First-principles data

Q: What does r2SCAN give for Be2ZnF6 in C222 (+2.4% biaxial strain in the (001) plane)?
A: The d_max from Be to its first coordination shell is 1.557 Å and the (001) out-of-plane strain is -3.555 %.

Task: estimate the r2SCAN result for HgBe3S2Se2 in Pmm2 (under biaxial strain of -1% in the (010) plane).
Answer: d_max from Be to its first coordination shell 2.247 Å and (010) out-of-plane strain 0.665 %